Simulation summary

We ran r2SCAN+rVV10 with HSE06 band edges on Al-site Ti in tetragonal Al2SbAs (P-4m2, No. 115) (atomically ordered alloy) (remark: this method missed its lab check on levels) and found that its zero phonon line (electron capture at charge +1) is 0.73 eV, its relaxation energy (electron capture at charge +1) is 0.12 eV, its mean phonon energy (electron capture at charge +1) is 34 meV, its lower bound on the Huang Rhys factor (electron capture at charge +1) is 3.4, its classical barrier to nonradiative capture (electron capture at charge +1) is 0.80 eV and its emission width at 300 K (electron capture at charge +1) is 0.19 eV.
When Al-site Si complexed with O-site N in α-Al2O3 (charge +1, C1 symmetry, atom: the defect's N, with 1 Si and 3 Al as neighbours) is calculated with RPBE at r2SCAN's lattice, the single-atom (Einstein) wavenumber (stiffest axis, with all other atoms held) is 736 cm-1.
When the N vacancy complexed with Al-site Zn in wurtzite AlN (P63mc, No. 186) (charge +1, spin 1/2, about Cs symmetry, nucleus: N with 4 Al at 1.85 to 1.91 Å, 1.85 Å from the atom with the most spin, mean of 2 alike) is calculated with r2SCAN on HSE06 geometries, the quadrupole coupling eQVzz/h of ¹⁴N is 0.46 MHz and the net spin on the atom (in its Voronoi cell) is 0.030 electrons.
When the band of the Al-O stretch of O bonded to Al, Ga and In (mixed with the In-O stretch of O bonded to Al, Ga and In; one mode per cell) at the reacting site after the step O-AlMe(OiPr)* + H2O → O-Al(OH)(OiPr)* + CH4 (earlier: AlMe2(OiPr) monomer binds at O-H and loses Me as CH4) on a-InGaZnO4 (6.9 OH/nm²) (1.2 nm² surface cell) is calculated with rev-vdW-DF2 (remark: one small patch, and a learned potential made the glass; the product may have lower forms), the mean length of the stretching bonds is 1.790 Å.
When Ir substituting for one Si atom at a depth of 4.1 Å in Si-terminated NbSi2(10-12) is calculated with rev-vdW-DF2 (remark: this method missed its lab check on pure metals), the substitution energy (Ir taken from solid Ir, Si returned to solid Si) is 1.45 eV.
When the band of the Mo-B stretch of B bonded to two Cl and three Mo (mixed with the B-Cl stretch of Cl bonded to B and two Mo; one mode per cell) at the reacting site after the step BCl3 → BCl2* + Cl* on uncovered (110) face of molybdenum (1.1 nm² surface cell) is calculated with PBEsol (remark: not checked against measurements; the product may have lower forms), the infrared intensity (per cell, field normal to the surface) is 0.2 km/mol.
When a Ga atom (bonded to 5 O; 2.55 Å from the defect) at interstitial H (charge +1; as a hydroxyl; nearest metals Zn at 2.5 Å, Zn at 2.5 Å, Ga at 2.5 Å, In at 2.7 Å and In at 3.2 Å) in amorphous phase of In-Ga-Zn-O with 2:1:2 cation stoichiometry is calculated with r2SCAN (remark: such values missed their lab check; a learned potential made the glass), the quadrupole coupling C_Q of ⁷¹Ga is 22.9 MHz and the field-gradient asymmetry η is 0.06.
When cation–anion codoped Pca2₁ HfO2 (Al on 3.12% of cation sites, H on 1.56% of anion sites) (stress-free, one Hf31AlO63H SQS, monodomain, 1 = long axis, 3 = polarization direction with fluorite as the nonpolar reference) is calculated with r2SCAN+rVV10, the clamped-ion piezoelectric constant e33 is 0.60 C/m², the internal-strain part of the piezoelectric constant e33 is -2.14 C/m² and the clamped-ion elastic constant C33 is 451 GPa.
When the gas-phase dissociative electron attachment e⁻ + AlCl2(NEt2) → AlCl2⁻ + NEt2 is calculated with CCSD(T)//ωB97X-D3(BJ) (remark: not checked against measurements), the thermochemical threshold energy at 0 K is 1.70 eV.
When Pca2₁ Hf0.5Zr0.5O2 with Ge on 3.12% and Ce on 3.12% of the cation sites (σ = 0, Hf15Zr15GeCeO64 SQS (one configuration), homogeneous P reversal through Pbcm, O anions traversing the metal planes) is calculated with HSE06 on r2SCAN+rVV10 geometries, the theoretical band gap (at the transition state) is 3.97 eV.
When RuOF4* dissociation to RuOF3* + F* on NH/Ru(0001) with 7.9 NH species/nm² (supercell area of 1.02 nm²) is calculated with rev-vdW-DF2 (remark: the barrier may be too high, as the path starts above the reactants' lowest state; the layer rearranges into a higher form than its reference, and a lower one may exist), the Ru-F distance in the transition state (breaking bond) is 2.44 Å, the magnitude of the transition state's imaginary frequency (rigid slab) is 61 cm-1, the net Bader charge on the adsorbate in the transition state is -1.85 e and the zero-point correction to the forward barrier is -0.03 eV.
When O2* on m-ZrO2(001) fluorinated with 7.5 bridging F per nm² (molecular adsorption, coverage 0.93 nm⁻²) is calculated with r2SCAN+rVV10 (remark: not checked against measurements), the adsorption energy (negative if bound) is -0.28 eV.
When Ti on Hf's site in HfSiO4 (I41/amd) (net spin 0 μB at charge 0 and 1 μB at charge -1) is calculated with r2SCAN (remark: such energies were too low in their lab check), the vertical emission energy if radiative (electron capture at charge 0) is 1.72 eV, the vertical photoionization energy (electron release from charge -1) is 3.45 eV, the vertical emission energy if radiative (hole capture at charge -1) is 2.54 eV and the vertical photoionization energy (hole release from charge 0) is 4.27 eV.
When the gas-phase ligand exchange TiBr4 + TiCl4 → TiBr3Cl + TiBrCl3 is calculated with PBE0-D3(BJ)//ωB97X-D3(BJ) (remark: not checked against measurements), the transition-state enthalpy at 298 K (relative to the separated reactants, singlet path, step 1 of 2) is 10.3 kJ/mol.
We ran r2SCAN on a Ga atom (bonded to 4 O; 3.99 Å from the defect) at an O vacancy (charge +2; the missing O was bonded to 2 In, 1 Ga and 1 Zn; nearest metals Ga at 2.0 Å, In at 2.1 Å, Zn at 2.2 Å, In at 2.2 Å and In at 3.4 Å) in amorphous phase of In-Ga-Zn-O with 3:2:1 cation stoichiometry (remark: not checked against measurements; a learned potential made the glass; without the cell's charged background, about 0.2 eV higher per unit of positive charge; with the core hole its sign may differ) and found that its initial-state Ga 1s binding-energy shift (relative to its element's mean in the defect-free film) is -0.15 eV and its initial-state Ga 1s binding-energy shift (relative to the same atom without the defect) is -0.10 eV.
We ran ωB97M-V/SMD//B3LYP-D4 on Zr(OH)3–OZr(OH)3 + H3O⁺(aq) (Zr–O acid hydrolysis, ZrO2 cluster model) (4 extra explicit H2O, [etchant] = 1 M, hydrolysis pathway) (remark: this method missed its lab check; includes the metal's uptake of water; the metal may hold too few waters; forms with a further bridge, which can be much lower, were left out) and found that its Gibbs energy of the reactant complex relative to the separated reactants (25 °C) is -129.2 kJ/mol, its Gibbs energy of the transition state relative to the separated reactants (Zr-O breaks, 25 °C) is -74.1 kJ/mol and its Gibbs energy of the product complex relative to the separated reactants (25 °C) is -111.0 kJ/mol.
When the reaction Ta((CH3)3CN)(N(CH3)2)2(NH2)* → Ta((CH3)3CN)(N(CH3)2)2(NH)* + H* on N-terminated ε-TaN(10-11) is calculated with RPBE//rev-vdW-DF2, the activation barrier from the adsorbed reactant is 1.07 eV.
We ran HSE06 on Hf-site Tc in monoclinic HfO2 (charge +1, spin 1, about C1 symmetry, nucleus: O with 1 Tc at 2.13 Å, 3 Hf at 2.19 to 2.27 Å and 2 O at 2.42 to 2.44 Å, 2.13 Å from the atom with the most spin) and found that its principal ¹⁷O hyperfine value (smallest in size) is -0.25 MHz, its principal ¹⁷O hyperfine value (middle in size) is -2.46 MHz, its principal ¹⁷O hyperfine value (largest in size) is 8.95 MHz and its core-polarization part of the isotropic ¹⁷O hyperfine coupling is -1.25 MHz.
When Zn_i at the 30° Ga-core Shockley partial in cubic GaSb (F-43m, No. 216) (Burgers vector 1/6⟨112⟩, line along ⟨110⟩, glide plane (111), core structure: glide set, with its core atoms paired along the line, one defect per 17.3 Å of line) is calculated with r2SCAN (remark: this method missed its lab check in Si), the binding energy to the dislocation (positive if they attract, Fermi level 0.09 eV above the valence band) is 0.76 eV and the binding energy to the dislocation (positive if they attract, Fermi level 0.36 eV above the valence band) is 0.76 eV.
When fcc Cu Σ3(111)[1-10] symmetrical tilt grain boundary with Be solute (0.66 nm² per solute atom) is calculated with r2SCAN (remark: only its sign was checked against measurements), the Rice-Wang change in the work of separation per solute atom (negative if embrittling) (solute left where the cleavage finds it) is 0.11 eV and the change in the work of separation per area (solute left where the cleavage finds it) is 0.03 J/m².
When an In atom (bonded to 5 O and 1 H; to 5 O without the defect; 2.06 Å from the defect) at an O vacancy with one H 2.0 Å away (charge -1; as H on metal; the missing O was bonded to 1 In, 1 Ga and 1 Zn; the metals nearest to the vacant site are Zn at 1.6 Å, Ga at 1.7 Å, In at 2.3 Å, Zn at 3.4 Å and In at 3.4 Å) in amorphous phase of In-Ga-Zn-O with 5:1:6 cation stoichiometry is calculated with r2SCAN (remark: such values missed their lab check, which had only other elements; a learned potential made the glass; it may ionize in a larger cell; metals trap two of the electrons, and in HSE06 such forms are almost never as stable as charge +1), the quadrupole coupling C_Q of ¹¹⁵In is -160 MHz and the field-gradient asymmetry η is 0.21.
We ran r2SCAN on an O atom (bonded to 4 In; 2.37 Å from the defect) at an O vacancy holding one H (charge +1; as H on metal; the missing O was bonded to 4 In and 1 Zn; nearest metals Zn at 2.1 Å, In at 2.3 Å, In at 2.3 Å, In at 2.5 Å and In at 2.7 Å) in amorphous In-Zn-O with In:Zn = 2:1 (remark: not checked against measurements; a learned potential made the glass; without the cell's charged background, about 0.2 eV higher per unit of positive charge; with the core hole its sign may differ) and found that its initial-state O 1s binding-energy shift (relative to its element's mean in the defect-free film) is 0.11 eV and its initial-state O 1s binding-energy shift (relative to the same atom without the defect) is -0.03 eV.
We ran rev-vdW-DF2 on Al(CH3CH(CH2)CH3)2(a) + ZrI4(a) → Al(CH3CH(CH2)CH3)2I(a) + ZrI3(a) on Al-terminated D023-ZrAl3 (110) (remark: close to its periodic image, so may depend on the cell's size) and found that its Zr-I distance in the transition state (breaking bond) is 4.83 Å, its Al-I distance in the transition state (forming bond) is 3.11 Å, its magnitude of the transition state's imaginary frequency (rigid slab) is 13 cm-1, its net Bader charge on the adsorbate in the transition state is -1.23 e and its zero-point correction to the forward barrier is -0.03 eV.
We ran HSE06 on Zn-site Hf in cubic Zn4SeS3 (P-43m, No. 215) (atomically ordered alloy) and found that its highest stable charge is 2 e and its lowest stable charge is 0.00 e.
We ran r2SCAN+rVV10 on the reaction Ta-O + HCl → Ta-Cl + H-O of one molecule with one Ta-O bond in amorphous Ta2O5 network (in the product state after cleavage of one typical Ta–O bond (length 1.87 Å, Ta–O–Ta angle 135°, Ta center bound to 6 O, departing O to 2 Ta)) (remark: a learned potential made the glass; other bonds change too; the molecule splits at another bond first; the attacked bond doesn't fully break) and found that its Bader charge of the attacked Ta is 2.95 e, its Bader charge of the leaving O is -1.29 e, its Bader charge of the molecule's Cl is -0.63 e and its Bader charge of the transferred H is 0.67 e.
We ran HSE06-D3(BJ)//r2SCAN+rVV10 on the etch step *TiF + *O + HF(g) + H2O(g) → *TiF-F + *O-H + H2O(g), where F is shared with Ti (HF splitting its H-F bond over TiF and O, with H2O as the proton's relay) on fluorinated anatase TiO2(101) carrying 5.2 on-top (terminal) and 5.2 bridging F per square nanometre (at a site with one Ti that starts bonded to O at 1.86, O at 1.93, O at 1.93, O at 1.96, O at 2.00 and F at 1.98 Å, 1.16 nm² cell) and found that its theoretical gap of the thin slab with its surface states (before the step) is 4.07 eV, its highest occupied level of the slab (before the step, relative to vacuum) is -10.55 eV, its lowest unoccupied level of the slab (before the step, relative to vacuum) is -6.48 eV, its theoretical gap of the thin slab with its surface states (after the step, with any gaseous product gone) is 4.09 eV, its highest occupied level of the slab (after the step, with any gaseous product gone, relative to vacuum) is -10.44 eV and its lowest unoccupied level of the slab (after the step, with any gaseous product gone, relative to vacuum) is -6.35 eV.
When the elementary step SiCl4* → SiCl3* + Cl* on the Si termination of tetragonal WSi2(112) at 12.1 nm⁻² O precoverage (supercell area of 1.24 nm²) is calculated with harmonic transition-state theory on optB88-vdW//rev-vdW-DF2 (remark: the same calculation in rev-vdW-DF2 missed its lab check on clean surfaces' barriers; the barrier may be too high, as the path starts above the reactants' lowest state; the surface itself rearranges; the layer rearranges into a higher form than its reference, and a lower one may exist; may include a further rebuilding of the surface; the barrier may be too low, as DFT didn't follow the whole path; may be too fast, as any rise to the separated fragments isn't counted), the log10 of the reaction probability per collision from the gas (300 °C, if the layer doesn't block it) is -14.9.
We ran r2SCAN ΔSCF on r2SCAN+rVV10 geometries on a C atom (in C10H14InO4; bonded to O and 2 C; one of 4 alike) of the adsorbed product of the step O-H* + In(acac)3 → O-In(acac)2* + Hacac on (0001) face of wurtzite-structure ZnO after hydroxylation, carrying 5.6 OH bridges per nm² (adsorbed at an areal density of 0.92/nm²) (remark: not checked against measurements; the slab has an unscreened polarization field; the product may have lower forms) and found that its initial-state part of the C 1s shift (relative to C bonded to O and 2 C in gaseous In(acac)3) is -0.60 eV.
When Mg-site Ti complexed with Mg-site Li in periclase (MgO) (charge 0, spin 1/2, about Cs symmetry, nucleus: Ti with 6 O at 1.97 to 2.13 Å, part of the defect and with the most spin) is calculated with HSE06 (remark: transition-metal guests' couplings missed their lab check; much of the isotropic part may be the PAW potential's error; the orbital term is left out, and may be large), the isotropic ⁴⁷Ti hyperfine coupling a is 44.0 MHz.
When a knocked-on nitrogen atom in hexagonal GaN (P63mc, No. 186) (B4 (wurtzite) structure, knock-on atom with 4 bonds to Ga, 192-atom box at 0 K, impulse tilted about 3° from one bond and directed towards its other end, 3° from aiming at a first neighbour, at 71° to the c axis, Ga atom at forward distance 1.9 Å and lateral offset 0.1 Å) is calculated with r2SCAN molecular dynamics (remark: not checked against measurements), the threshold displacement energy (for any lasting damage) is 28.4 eV and the threshold displacement energy (for a Frenkel pair, not necessarily of the struck atom) is 28.4 eV.
We ran r2SCAN on interstitial Ar in Al7BN8 (Cm) (an ordered alloy) (remark: this charge state isn't settled) and found that its Bader charge of the Ar atom (defect charge +4) is -0.12 e.
When the band of the Si-O stretch of OH bonded to Si (mixed with the motion of the slab's own bonds; 2 modes per cell) at the reacting site after the step O-H* + Si(nPr)Cl3 → O-SiCl3* + C3H8 on α-cristobalite SiO2(101) slab bearing 4.9 single silanols (≡Si-OH) per square nanometer of surface (1.6 nm² surface cell) is calculated with rev-vdW-DF2 (remark: the product may have lower forms), the mean length of the stretching bonds is 1.634 Å.